Calculated properties

At the GGA-PBEsol level, Ni randomly substituted for Al in Ni$_{3}$Al (space group Pm-3m, cubic) (12.0 per 100 lattice sites, i.e. 48% of the Al sublattice, ferromagnetic initialization) shows a density of 8.54 g/cm³ and a volume change from the perfect crystal with as many sites (uncertain by 0.5 points or more) of -2.3 %.
At the GGA-PBEsol level, randomly placed Ga atoms on Ta sites in Ta (space group Im-3m) (12.0 per 100 lattice sites) shows a density of 16.1 g/cm³ and a volume change from the perfect crystal with as many sites (uncertain by 0.5 points or more) of -1.6 %.
According to rev-vdW-DF2, solid Cr(C8H10O2)(CO)3 (C8H10O2 has SMILES COc1cccc(OC)c1) (molecular crystal, space group Pnma, 8 formula units per primitive cell) (remark: the volume may be wrong, to judge by measurements) has a density of 1.677 g/cm³, a shortest lattice constant of 11.802 Å, a middle lattice constant of 13.327 Å, a longest lattice constant of 13.812 Å and a lowest optical phonon wavenumber at Γ of 19 cm-1.
At the GGA-PBEsol level, randomly distributed C interstitials in CoSi$_{2}$ (space group Fm-3m, cubic) (5.8 per 100 host sites, initial site from a DFT search) (remark: the interstitials may not be on their most stable site) shows a density of 4.96 g/cm³ and a volume change from the perfect crystal with as many sites (uncertain by 0.5 points or more) of 4.5 %.